At the PBE level, TaNbN2 in Imm2 (1 + 1 superlattice) shows a mean distance from Ta to its 6 nearest neighbours of 2.230 Å.